Computed values

hybrid DFT (HSE06) predicts that LuO2 (C2/m) has a lattice parameter a of 6.771 Å, a unit-cell parameter b of 3.587 Å, a unit-cell parameter c of 6.061 Å, a crystallographic density D_x of 9.386 g/cm^3, an average nearest-neighbor distance of 1.954 Å and a mean shortest distance from O to any other atom of 1.826 Å.